The (010) facet of TaPt2Se3Te3 (space group Cm, No. 8) (7.7 Å thick film) was studied in HSE06, where its IP equals 5.33 eV.

The (110) surface of zinc-blende BP (space group F-43m) (19.2 Å film) was studied in LDA, where its IP equals 5.67 eV.

Within r2SCAN+SOC, the (100) facet of CaSn2Te3 (space group Immm, No. 71) (11.2 Å thick film) is found to have an IP of 4.17 eV.

The (010) facet of Cu2HgSiS3Se (space group Cm, No. 8) (15.5 Å thick film) was studied in WC, where its IP equals 5.50 eV.

Within optB86b-vdW, a sheet of Ac2SnAt2 is found to have an IP of 4.55 eV.

The (100) surface of BeZn3Te4 (space group I-42m) (14.9 Å film) was studied in r2SCAN, where its IP equals 5.68 eV.

Within PBEsol+D3(BJ), a sheet of CuAsO2 (space group P-1, No. 2) (3 layers thick) is found to have an IP of 4.62 eV.

Within r2SCAN+D4, the (11-20) surface of SrHOCl (space group P63mc) (6.2 Å film) is found to have an IP of 6.03 eV.

The (11-20) facet of CaZnSbH (space group R3m, No. 160) (4.3 Å thick film) was studied in HSE06, where its IP equals 4.91 eV.

Within TASK, the (010) surface of PbSnS2 (space group C2/m) (16.4 Å film) (remark: doubtful: the cells may differ in a second way, such as a distortion that only some of them made, so their differences needn't come from the stated change) is found to have an IP of 4.32 eV.

Within r2SCAN+SOC, the (110) facet of Sr2OsH6 (space group Fm-3m, No. 225) (5.3 Å thick film) is found to have an IP of 3.45 eV.

Within LDA, the (010) surface of InGaBP3 (space group Cm) (3.7 Å film) is found to have an IP of 5.64 eV.

Within rev-vdW-DF2, a sheet of PtSSe (space group P-3m1, No. 164) (3 layers thick) (remark: doubtful) is found to have an IP of 4.98 eV.

A sheet of Sn3S4Se2 (space group C2/m) (2 layers) was studied in rev-vdW-DF2, where its IP equals 6.31 eV.

Within N12-SX, the (11-20) facet of β-strontium cyanamide (3.9 Å thick film) is found to have an IP of 5.49 eV.

Within PBEsol, the (010) facet of Pb4SnS4Se (space group Imm2, No. 44) (8.9 Å thick film) is found to have an IP of 4.30 eV.

Within TASK, a sheet of hafnium tungstate (space group P-3m1, No. 164) (3 layers thick) is found to have an IP of 9.58 eV.

Within r2SCAN+rVV10, the (100) facet of AlB5N6 (space group C2, No. 5) (7.9 Å thick film) is found to have an IP of 7.09 eV.

The (010) facet of KTlCu2Cl4 (space group I222, No. 23) (7.4 Å thick film) was studied in PBEsol (remark: doubtful: the cells may differ in a second way, such as a distortion that only some of them made, so their differences needn't come from the stated change), where its IP equals 6.07 eV.

A sheet of phosphorus (space group P-3m1, No. 164) (3 layers thick) was studied in r2SCAN+D3(BJ), where its IP equals 5.56 eV.

Within GAM, a sheet of YFBr2 is found to have an IP of 7.24 eV.

Within PBEsol+D3(BJ), a (11-20) film of BeZnS2 (thickness ≈ 7 Å, indexed as {110} in the underlying cubic cell, Se substituted for the outermost S) is found to have an IP of 6.17 eV.

Within LDA, the (110) surface of Mg2Nb2O7 (space group C2/m) (10.4 Å film) is found to have an IP of 7.41 eV.

The (110) facet of cadmium oxide (space group I4/m, No. 87) (12.8 Å thick film) was studied in PBEsol+D3(BJ), where its IP equals 5.83 eV.